nickel copper telluride NiCuTe [P4/nmm], (001) face, 5.8 Å thick film; r2SCAN+rVV10; calculated E_gap: 0.0 eV
hafnium tantalum tungsten silicide Hf₂TaWSi₂ [Pmn2₁]; TM; calculated E_gap: 0.0 eV
lead cadmium tin telluride Pb₂CdSnTe₄ [R3m], (112̄0) face, 11.2 Å thick film; r2SCAN; calculated E_gap: 0.9 eV
barium palladium germanide BaPdGe₃, (100)-oriented slab, thickness of about 9 Å, with substitution of the outermost Pd by Rh; HSEsol; calculated E_gap: 0.0 eV
manganese aluminum silicide Mn₂Al₃Si₂ [Cm], (010) face, 4.5 Å thick film; r2SCAN (remark: doubtful: the cell isn't fully relaxed); calculated E_gap: 0.0 eV
rhodium(III) bromide (RhBr₃) [C2/m], isolated sheet, 1 ML; HISS; calculated E_gap: 3.6 eV
intermetallic Ir₄Rh [I4/m]; r2SCAN; calculated E_gap: 0.0 eV
calcium magnesium telluride Ca₄MgTe₅ [Immm]; HSE06; calculated E_gap: 2.4 eV
Mg₂Pb₂Se₃Te(010) surface [P1], 4.2 Å thick film; HSE06; calculated E_gap: 2.8 eV
Cd2MgZnTe4 [Amm2]; r2SCAN; calculated E_gap: 1.5 eV
RhTaO4 [P2/c]; PBEsol; calculated E_gap: 0.5 eV
TeAsI [P21/m], sheet, 4 layers; r2SCAN+D3(BJ); calculated E_gap: 1.1 eV